DFT results

Calculations on Lu substituting for Te (site 3 of 3) in α-As2Te3 (C2/m) (1 in 18) with r2SCAN+D3(BJ) (remark: doubtful) yield a substitution energy E_sub of -1.79 eV.
With DFT (PBEsol), we obtain for a (100) slab of Zr2PtGa2 (#127) (6.5 Å film) an electron work function of 3.77 eV.